First-principles data

crystal  symmetry  case  method  remark  surface energy [J/m²]
Ca1 Ir2 Ti2 (1 0 0)  I4/mmm  4.2 Å thick film  DFT-r2SCAN  -  1.6
ordered InP0.8As0.2 (11-20)  R-3m  5.8 Å thick film  DFT-PBEsol  -  0.9
Ag1 Al6 (1 0 1)  I4/mmm  8.6 Å thick film  MACE-MPA-0 (machine-learned potential)  -  0.9
Au1 Ca2 Ga1 (1 1 0)  P4/mmm  7.6 Å thick film  DFT-r2SCAN  -  0.8
V2TiO5  Cmcm  (001) surface, 4.9 Å film  PET-OMat-S (machine-learned potential)  -  1.2
Y6In2N  Fm-3m  (111) surface, 22.1 Å film  DFT-PBEsol  -  1.1
Ga1 In2 P2 Sb1 (0 1 0)  Cm  6.3 Å thick film  DFT-r2SCAN  -  0.6
Ag1 In5 Ni2 Pd2 (11-20)  P3m1  6.6 Å thick film  r²SCAN+rVV10  -  1.2
WGe2 (tungsten digermanide)  Pnma  (0 0 1)-oriented surface, 17.1 Å thick film  DFT-PBEsol  -  2.6
UPt  R-3m  (11-20) surface, 5.7 Å film  PBEsol+SOC  -  1.8
ordered Mg0.4Cd0.6S (11-20)  R-3m  7.5 Å thick film  DFT-r2SCAN  -  0.8
Ag1 Cu2 Sb2 Sr1 (10-10)  P-3m1  3.8 Å thick film  DFT-HSE06  doubtful: it includes the strain energy of another functional's geometry  0.7